Calculated properties

With DFT (PBEsol), we obtain for CuBe4Si in F-43m a V/N of 9.3 Å^3/atom. With r2SCAN meta-GGA, we obtain for TlSe-type InGaTe2 a V/N of 30.9 Å^3/atom.